Computed values

crystal; symmetry; functional; result; experimental value
Fe2Co; P4/nmm; DFT (r2SCAN); "theoretical density 8.29 g/cm3; E_hull (compound itself excluded from the hull) 9 meV per atom; E_coh 4.84 eV per atom; D(E_F) 0.46 per eV per atom"; -
CoCrO4H2; #26; r²SCAN+U+rVV10; "theoretical density 4.41 g/cm3; E_hull (compound itself excluded from the hull) 35 meV per atom"; -
spinel cadmium thioaluminate; -; DFT-PBE; "theoretical density 3.51 g/cm3; E_hull (compound itself excluded from the hull) 15 meV per atom; E_coh 3.80 eV per atom"; density = 3.65 g/cm³ (spinel, metastable high-pressure phase, X-ray density)
V2Ti2O9; #87; DFT (r2SCAN); "theoretical density 2.16 g/cm3; E_hull (compound itself excluded from the hull) 49 meV per atom; E_coh 6.24 eV per atom"; -
Fe2VF6; P42/mnm; DFT (r2SCAN); "theoretical density 4.22 g/cm3; E_hull (compound itself excluded from the hull) 50 meV per atom; E_coh 4.74 eV per atom"; -
Ba3SiO5; I4/mcm; DFT (r2SCAN); "theoretical density 5.75 g/cm3; E_hull (compound itself excluded from the hull) -5 meV per atom; E_coh 5.93 eV per atom"; -
CuNa2As; #194; DFT (r2SCAN); "theoretical density 3.90 g/cm3; E_hull (compound itself excluded from the hull) 104 meV per atom; E_coh 2.59 eV per atom"; -
ZrAmLi4N4; #164; DFT (r2SCAN); "theoretical density 6.44 g/cm3; E_coh 4.42 eV per atom; D(E_F) 0.09 per eV per atom"; -
CuS; Fd-3m; DFT-PBE; "theoretical density 5.49 g/cm3; E_hull (compound itself excluded from the hull) 857 meV per atom; E_coh 2.64 eV per atom; D(E_F) 0.82 per eV per atom"; "CuS (P63/mmc): cohesive energy = 670.2 kJ/mol (standard enthalpy of atomisation at 298 K); CuS (covellite, P63/mmc): density = 4.8 g/cm³"
PdICl; #7; rev-vdW-DF2; "theoretical density 5.53 g/cm3; E_hull (compound itself excluded from the hull) 23 meV per atom"; -
AgNaRb2F6; #225; DFT (r2SCAN); "theoretical density 4.32 g/cm3; E_hull (compound itself excluded from the hull) -54 meV per atom; E_coh 3.44 eV per atom"; -
sodium perchlorate; #216; DFT-PBE; "theoretical density 1.97 g/cm3; E_hull (compound itself excluded from the hull) 172 meV per atom; E_coh 2.95 eV per atom"; "NaClO4 (Cmcm): cohesive energy = 2.818 eV per atom; NaClO4 (orthorhombic, Cmcm): density = 2.499 g/cm³ (293 K)"
AuIrSc2Sb2; #122; DFT-PBE; "theoretical density 9.02 g/cm3; E_hull (compound itself excluded from the hull) -91 meV per atom; E_coh 4.87 eV per atom"; -
CrBaKF6; #216; r²SCAN+U; theoretical density 4.25 g/cm3; -
tungsten dichloride dioxide; #42; r²SCAN+rVV10; "theoretical density 4.62 g/cm3; E_hull (compound itself excluded from the hull) -17 meV per atom; E_coh 5.16 eV per atom"; WO2Cl2 (orthorhombic): density = 4.67 g/cm³ (298 K)
beta′-Mg7Y; -; DFT-PBE; "theoretical density 2.23 g/cm3; E_hull (compound itself excluded from the hull) -4 meV per atom; E_coh 1.88 eV per atom; D(E_F) 0.57 per eV per atom"; -